Calculated properties

With DFT-PBEsol, we obtain for tetragonal RuTi4 (I4/m) a DOS within ~0.2 eV of E_F of 1.323 states/eV per atom.